Formula & Space group & Method & Remark & Magnetization M [μ_B/atom] \\
\hline
YCoGa & Pnma, #62 & DFT (PBEsol) & - & 0.0 \\
PbZn31Te32 & P-43m, #215 & r²SCAN+rVV10 & - & 0.0 \\
LuScC & R3m, #160 & r²SCAN+D4 & the magnetic order is undecided & 0.1 \\
Cu3HfTa3O12 & R3c & r2SCAN meta-GGA & - & 0.1 \\
K2YNi4Ge4 & I4/mmm, #139 & r²SCAN+rVV10 & - & 0.0 \\
CsPd3Se3 & Fmmm, #69 & r2SCAN meta-GGA & - & 0.0 \\
La3Ga2O2Br & I-4m2, #119 & r²SCAN+rVV10 & the magnetic order is undecided & 0.0 \\
NaHoP4O12 & P21/c & r2SCAN meta-GGA & 4f moments left out & 0.0 \\
Tl3TaTe4 & I-43m, #217 & r²SCAN+rVV10 & - & 0.0 \\
Cu6Mg4TaAsO12 & C2/m, #12 & r2SCAN meta-GGA & - & 0.0 \\
CaTa2O6 & P42/mnm & r2SCAN meta-GGA & - & 0.0 \\
Mg3In6SnTe6I8 & P3m1, #156 & r²SCAN+rVV10 & - & 0.0 \\
CsSc4Se6 & C2/m, #12 & r2SCAN meta-GGA & - & 0.0 \\
Ti4Nb4Re4Hg3 & I4/mmm, #139 & r2SCAN meta-GGA & - & 0.0 \\
RbAg2Au3 & P6/mmm, #191 & r2SCAN meta-GGA & - & 0.0 \\
Li4Hg29Mn2Se32 & Cmm2, #35 & r²SCAN+rVV10 & the magnetic order is undecided & 0.0 \\
LaSI & Pbca & r2SCAN meta-GGA & - & 0.0 \\
tetragonal germanium disulphide & I-42d, #122 & vdW-DF-cx & - & 0.0 \\
Sn2GeMo3O12 & Pnma, #62 & r2SCAN meta-GGA & - & 0.0 \\
KHfON & P4/nmm, #129 & r2SCAN meta-GGA & - & 0.0 \\
Ti4SnGe6TcF32 & Cm & r²SCAN+rVV10 & the magnetic order is undecided & 0.1 \\
BaBeSiO2F4 & P21/m, #11 & r2SCAN meta-GGA & - & 0.0 \\
AgCuF3 & Pnma, #62 & r2SCAN meta-GGA & - & 0.0 \\
CaNdIn2As3 & P3m1, #156 & r2SCAN meta-GGA & 4f moments left out & 0.0 \\